Calculated properties

r2SCAN+rVV10 run on amorphous SiO2 with 4.1 OH per nm², etch step (*O)3Si(OH) + HF(g) → (*O)2SiF(OH) + *OH (HF breaking the Si-O back bond, with a neighbouring group of the surface as the proton's relay), at a site where one Si atom starts bonded to O at 1.60, O at 1.63, O at 1.64, O at 1.64 Å, 1.45 nm² cell (remark: one patch of a glass that a learned potential made; one site of one small amorphous model; the surface is metastable, as it has a lower form) finished: length of the new Si-F bond in the product = 1.57 Å, length of the new O-H bond in the product (shorter of two) = 0.96 Å, length of the new O-H bond in the product (longer of two) = 0.97 Å